Calculations on S-for-Si substitution at one site in the top plane of the Si-terminated C49-TiSi2(021) surface (axes labelled so that a < c < b) with BEEF-vdW on rescaled rev-vdW-DF2 geometries (remark: the same calculation in rev-vdW-DF2 missed its lab check on pure metals; the real surface would probably be partly covered by its own adatoms) yield an E_f(S_Si) referenced to H2S(g) − H2(g) and solid Si of -1.56 eV and a solute segregation energy (zero at the corresponding site 5.4 Å deep, negative where this site is more stable) of -2.08 eV.